Computed values

SnYbLa2O6 (space group R-3, rhombohedral) / r²SCAN shifted to the HSE06 gap / calculated onset above band gap: 0.06 eV / onset of direct absorption at 10 per μm: 2.00 eV / direct absorption at 589 nm: 33 per μm / efficiency of an ideal solar cell 0.5 μm thick by direct absorption: 28.6 %